DFT results

| Crystal | Symmetry | Case | Theory | Remark | Result | expt. |
|---|---|---|---|---|---|---|
| intermetallic NiPt$_3$Al$_4$ | Im$\bar{3}$m | - | LDA | - | density of states within about 0.4 eV of the Fermi level 0.362 states/eV per atom; energy of mixing from NiAl and PtAl in the Pm-3m structure 16.07 meV/atom | - |
| Ga2PSb | R-3m | on the lattice of In2PSb | r2SCAN | - | density of states within about 0.2 eV of the Fermi level 0.515 states/eV per atom; mean Fermi velocity 7.825 10⁵ m/s; Drude plasma energy (mean over directions) 6.502 eV; Drude plasma energy (in the basal plane) 6.691 eV; Drude plasma energy (along c) 6.106 eV; resistivity times mean free path, ρλ (mean over directions) 11.01 10⁻¹⁶ Ω m² | - |
| HgF2 | Fm-3m | - | PBEsol | without LO-TO splitting | highest zone-center phonon 231 cm⁻¹ | - |
| Hf$_2$ZrTiN$_4$ (hafnium zirconium titanium nitride) | I$\bar{4}$m2 | - | PBEsol | - | density 10.35 g/cm³; mean distance to the nearest neighbour 2.213 Å; lattice constant a 4.460 Å; lattice constant c 8.902 Å; mean distance from the Ti site to its 6 nearest neighbours 2.224 Å | - |
| B$_2$AsSb | P$\bar{4}$m2 | +1% biaxial strain in the (100) plane | PBEsol | - | shear modulus (Hill average) 100.2 GPa; Young's modulus (Hill average) 231.4 GPa; energy relative to the unstrained cell 2.817 meV/atom; mean in-plane stress, positive in tension 2.912 GPa; Poisson's ratio (Hill average) 0.155 | - |
| wurtzite ZnO | P63mc | at 4 GPa | PBEsol | - | hole mass (harmonic mean over directions) 0.426 m_e; shear modulus (Hill average) 36.02 GPa; Young's modulus (Hill average) 100.7 GPa; elastic constant C11 215.4 GPa; elastic constant C12 146.5 GPa | ZnO (P63mc) at ambient pressure: Young's modulus 124 GPa (298 K), C11 209.7 GPa (single crystal); ZnO (hexagonal, P63mc) at ambient pressure: shear modulus 45 GPa (293 K, polycrystal average from single-crystal data); ZnO (wurtzite, P63mc) at ambient pressure: hole mass 0.59 m_e; ZnO (zincite, P63mc) at ambient pressure: C12 121.1 GPa (single crystal, 298 K) |
| intermetallic NaAu$_2$ | Fd$\bar{3}$m | - | SevenNet-0 (machine-learned potential) | - | lowest optical phonon at the zone centre (negative if imaginary) 42.88 cm⁻¹ | - |
| GaAl$_2$N$_3$ (gallium aluminum nitride) | I$\bar{4}$m2 | - | PBEsol | - | shear modulus (Hill average) 114.3 GPa; Young's modulus (Hill average) 287.5 GPa; elastic constant C11 390.5 GPa; elastic constant C12 49.34 GPa; elastic constant C13 155.5 GPa | - |
| TiWMoAl | F-43m | - | r2SCAN | - | elastic constant C44 106.5 GPa; Drude plasma energy (mean over directions) 3.676 eV; resistivity times mean free path, ρλ (mean over directions) 11.30 10⁻¹⁶ Ω m²; Poisson's ratio (Hill average) 0.389 | - |
| CuInO$_2$ (copper indium oxide) | I$\bar{4}$2d | - | PBEsol | - | lowest optical phonon at the zone centre (negative if imaginary) -53.42 cm⁻¹ | - |
| Cs$_2$GeH$_6$ | Fm$\bar{3}$m | - | PBEsol | - | volume 16.6 Å³ per atom | - |
| rutile OsO$_2$ | - | at 2.5 GPa | PBEsol | - | density of states within about 0.2 eV of the Fermi level 0.472 states/eV per atom; shear modulus (Hill average) 91.13 GPa; Young's modulus (Hill average) 250.1 GPa; elastic constant C11 340.8 GPa; elastic constant C12 313.9 GPa; elastic constant C13 250.4 GPa | - |
| In2SbN | P-4m2 | - | PBEsol | - | volume 23.6 Å³ per atom | - |
| cubic perovskite CsCaF3 | Pm-3m | at 2 GPa | WC | - | calculated band gap 7.32 eV | - |
| intermetallic AlWMoNi | F$\bar{4}$3m | - | EAM (force field) | - | longitudinal speed of sound in a polycrystal 4.603 km/s; transverse speed of sound in a polycrystal 2.214 km/s; elastic Debye temperature 297.8 K | - |
| beta-LiAl | - | - | PBEsol | without LO-TO splitting | highest zone-center phonon 369 cm⁻¹ | - |